CuCl (110) surface, ligand transfer Cl* + Hhfac → hfac* + HCl, which hands hfac to a top Cu atom (originally bonded to 3 Cl), 1.60 nm² cell by r2SCAN+rVV10 (remark: not checked against measurements; the product has a lower form; the whole slab distorted, so it may not be the real surface) -> ΔE_rxn (separated reactants → separated products) 1.03 eV
dissociation of adsorbed CH3CH2I into adsorbed C2H5 and I on (CH3)3CN-precovered Mo(110) (2.9 (CH3)3CN per nm²), 1.75 nm² cell by optB88-vdW//rev-vdW-DF2 (remark: not checked against measurements) -> ΔE_r (each adsorbed species calculated separately) -1.91 eV
the reaction CH3C(CH3)N* → CH3CCH3* + N* on Al-terminated Ni2Al3(10-11) by optB88-vdW//rev-vdW-DF2 (remark: not checked against measurements) -> ΔE_r (each adsorbed species calculated separately) -0.91 eV
Ge(111) with one H on each top Ge atom, etch step (*Ge)GeF3 + F(g) → *Ge• + GeF4(g) (F• breaking the last Ge-Ge back bond), 1.25 nm² cell by r2SCAN+rVV10 (remark: not checked against measurements; its electronic state is in doubt) -> ΔE_rxn (separated reactants → separated products) -2.31 eV
dissociation of adsorbed HCHO into adsorbed HCO and H on CH3-precovered Ru(0001) (5.9 CH3 per nm²), 1.02 nm² cell by RPBE//rev-vdW-DF2 (remark: not checked against measurements; an adsorbed state may be short-lived) -> ΔE_r (each adsorbed species calculated separately) -0.72 eV
reaction Al(EtCp)(CH3)* → Al(EtCp)* + CH3* on Al/Ru-terminated RuAl(110) by RPBE//rev-vdW-DF2 (remark: this method puts whole depositions too far uphill; an adsorbate's ring lies on the surface, and has nearly left its metal) -> ΔE_r (each adsorbed species calculated separately) -0.23 eV
reaction C2H2* + O* → CHC* + OH* on the Ir(100) surface by optB88-vdW//rev-vdW-DF2 (remark: not checked against measurements) -> ΔE_r (each adsorbed species calculated separately) 0.23 eV
GeS2 in non-crystalline form, reaction Ge-S + H2S → Ge-SH + H-S of one molecule with one Ge-S bond, at one 2.42 Å bond picked for a low product, with the attacked Ge bonded to 2 S, and the leaving S to 2 Ge at an angle of 89° to the bond by r2SCAN+rVV10 (remark: this method missed its lab check on reaction energies; a learned potential made the glass; other bonds change too; the search may have missed a lower form) -> E(product) − E(empty glass) − E(free molecule) -0.19 eV
HCHO* → HCO* + H* on Rh(111) at an hfac precoverage of 1.3 nm⁻², 1.57 nm² cell, hfac: hexafluoroacetylacetonate by RPBE//rev-vdW-DF2 (remark: not checked against measurements) -> ΔE_r (each adsorbed species calculated separately) -0.45 eV
the reaction Al(hfac)I2* → AlI2* + hfac* on Al/Cu-terminated η2-CuAl(001) (axes b < c < a), hfac: hexafluoroacetylacetonate by optB88-vdW//rev-vdW-DF2 (remark: this method puts whole depositions too far uphill) -> ΔE_r (each adsorbed species calculated separately) 0.15 eV
Si(110), with one F on each top Si atom, etch step (*Si)(*SiF)SiF2 + F2(g) → (*SiF)SiF3 + *SiF (F2 breaking the Si-Si back bond; once the site has reacted with 1 F2), 1.25 nm² cell by HSE06-D3(BJ)//r2SCAN+rVV10 (remark: not checked against measurements) -> product energy relative to the separated reactants -8.25 eV
the reaction CH3CH(CH2)CH3* → CH3C(CH2)CH3* + H* on Al-terminated θ-CuAl2(001) precovered with 8.2 N per nm², 1.46 nm² cell by rev-vdW-DF2 (remark: not checked against measurements; the surface itself rearranges; the layer rearranges into a higher form than its reference, and a lower one may exist; the layer rearranges into a lower form than its reference; the layer has a lower arrangement that the search missed; the search may have missed a lower arrangement of the layer; may include a further rebuilding of the surface) -> ΔE_r (each adsorbed species calculated separately) -0.13 eV
otherwise bare InN(11-20), reaction CH3* → CH2* + H* (decomposition of an adsorbed fragment; the group's H moves to a surface N atom that is three or more bonds from its site, and its C atom bonds to a surface In atom that is two bonds from its site) at two bonded surface atoms (In-CH3 and N-H), 1.40 nm² cell by RPBE//r2SCAN+rVV10 (remark: not checked against measurements) -> ΔE_rxn 0.90 eV, best-site reaction energy to the product, among the sites sampled -0.46 eV
IrO2 (110) surface, no adsorbates, etch step SF6(g) → 3 F (each on 1 Ir) + SF3 (on 1 O) (SF6 breaking its S-F bond), 1.20 nm² cell by rev-vdW-DF2//r2SCAN+rVV10 (remark: not checked against measurements; a structure isn't fully relaxed; its electronic state is in doubt) -> reaction energy relative to the separated reactants -4.14 eV
Ta(110) with a terrace F density of 0.8 per nm², etch step *TaF3 + *F → TaF4(g) (the Ta is an adatom, and takes F from the terrace), 1.23 nm² cell by r2SCAN+rVV10 (remark: not checked against measurements; its electronic state is in doubt) -> ΔE to the adsorbed final state, prior to desorption -0.25 eV
the reaction Co(PF3)* → Co* + PF3* on Co/Si-terminated CoSi2(110) by RPBE//rev-vdW-DF2 (remark: this method puts whole depositions too far uphill) -> ΔE_r (each adsorbed species calculated separately) -0.26 eV
ring-opening step cyclo[CCHCHCHCH]* -> CHCHCHCHC* on the Pt(111) surface by rev-vdW-DF2 (remark: not checked against measurements) -> ΔE_r (each adsorbed species calculated separately) -0.52 eV
splitting of chemisorbed SiHF3 into adsorbed SiHF2 and a fluorine adatom on Si-terminated Mo5Si3(110) by RPBE//rev-vdW-DF2 (remark: not checked against measurements) -> ΔE_r (each adsorbed species calculated separately) -0.55 eV
amorphous SiO2 with 1.4 free OH per nm², etch step (*O)2Si(OH)2 + H2O(g) → (*O)Si(OH)3 + *OH (H2O breaking the Si-O back bond, with a neighbouring group of the surface as the proton's relay; once the site has reacted with 1 H2O), at the Si that starts bonded to O at 1.61, O at 1.63, O at 1.63 and O at 1.64 Å, whose 1.63 Å bond breaks, 1.45 nm² cell by r2SCAN+rVV10 (remark: not checked against measurements; one patch of a glass that a learned potential made; one site of one small amorphous model; other bonds change too; the surface is metastable, as it has a lower form) -> product energy relative to the separated reactants 0.44 eV
GeSe in non-crystalline form, reaction Ge-Se + HF → Ge-F + H-Se of one molecule with one Ge-Se bond, at one 2.4 Å bond picked as typical, with the attacked Ge bonded to 2 Se and 2 Ge, and the leaving Se to 2 Ge at an angle of 96° to the bond by r2SCAN+rVV10 (remark: this method missed its lab check on reaction energies; a learned potential made the glass; the attacked bond doesn't fully break) -> E(product) − E(empty glass) − E(free molecule) 0.59 eV
surface reaction cyclo[CH2CH2CH2CH2CH2CH]* -> cyclo[CH2CH2CH2CH2CHCH]* + H* on the (131) face of C54 TiSi2, Si/Ti-terminated, in the a < b < c setting by RPBE//rev-vdW-DF2 (remark: not checked against measurements) -> ΔE_r (each adsorbed species calculated separately) 0.55 eV
reaction Hf(NH2)Cp2* → HfCp2(NH)* + H* on Hf/N-terminated HfN(100) by rev-vdW-DF2 (remark: this method puts whole depositions too far uphill; an adsorbate's ring lies on the surface, and has nearly left its metal) -> ΔE_r (each adsorbed species calculated separately) -0.44 eV
reaction [CH3][N]1[SiH]2[N]([CH3])[C]12[CH3]* → [CH3][N]1[Si]2[N]([CH3])[C]12[CH3]* + H* on Ni/Si-terminated NiSi(010) (axes b < a < c) by RPBE//rev-vdW-DF2 (remark: not checked against measurements; a pose with a barely broken bond is lower) -> ΔE_r (each adsorbed species calculated separately) -0.72 eV
hydroxylated beta-Ga2O3 (010) surface with 5.8 terminal and 5.8 bridging OH groups per square nanometre, reaction O-Ga(NMe2)2* + H2O → O-Ga(NMe2)(OH)* + HNMe2 (co-reactant's ligand exchange; following O-H* + Ga(NMe2)3 → O-Ga(NMe2)2* + HNMe2; the grafted Ga is bonded to one O and one OH of the surface), 1.37 nm² cell by r2SCAN+rVV10 (remark: not checked against measurements; other bonds change too) -> ΔE_rxn from the separated reactants to the separated products -0.02 eV, ΔE_des of the gaseous product 0.87 eV